* hexagonal SrP(10-10) on top of α-Ge3N4(10-10): r2SCAN+rVV10 with HSE06 band edges valence offset (film less substrate) 2.52 eV, conduction offset (film less substrate) -0.17 eV
* I-42d CuAlTe2(110) on I-42d CuGaTe2(110), fit 3: r2SCAN+rVV10 with HSE06 band edges (remark: this method missed its lab check) valence offset (film less substrate) -0.31 eV, conduction offset (film less substrate) 0.60 eV
* orthorhombic Ag5SbS4(010) on top of cubic PbSe(111): r2SCAN+rVV10 with HSE06 band edges valence offset (film less substrate) -1.57 eV
* R-3m RbTmS2(10-14) on R-3m Ba3V2O8(01-12): r2SCAN+rVV10 with HSE06 band edges (remark: 4f levels left out) valence offset (film less substrate) 2.97 eV, conduction offset (film less substrate) 0.81 eV